DFT results

Within r²SCAN+rVV10, the band of the twist of CH2 bonded to C and N (2 modes per cell) at the reacting site after the step O-H* + O-Hf(NEtMe)3* → (O)2Hf(NEtMe)2* + HNEtMe (earlier: Hf(NEtMe)4 binds at O-H and loses NEtMe as HNEtMe) on amorphous SiO2 with 4.1 OH/nm² (computational cell 1.5 nm² in area) (remark: such values missed their lab check in r2SCAN+rVV10; one small patch, and a learned potential made the glass; the product may have lower forms) is found to have a harmonic wavenumber of the band's lowest mode of 1331 cm-1, a harmonic wavenumber of the band's highest mode of 1338 cm-1, a harmonic wavenumber (as seen by a field normal to the surface) of 1338 cm-1 and a harmonic wavenumber (as seen by a field parallel to the surface) of 1333 cm-1.